{"compound": "amorphous InGaZnO4 of low density (5.53 g/cm³)", "system": "O atom (bonded to 1 Ga and 2 Zn; 3.23 Å from the defect) at interstitial H (charge -1; as H on metal; nearest metals Zn at 1.7 Å, Zn at 1.7 Å, Ga at 3.3 Å, Zn at 3.5 Å and In at 3.7 Å)", "method": "r²SCAN", "remark": "not checked against measurements; a learned potential made the glass; usually not the lowest form at this charge; without the cell's charged background, about 0.2 eV higher per unit of positive charge; with the core hole its sign may differ", "initial-state O 1s binding-energy shift (relative to its element's mean in the defect-free film) [eV]": -0.07, "initial-state O 1s binding-energy shift (relative to the same atom without the defect) [eV]": 0.25}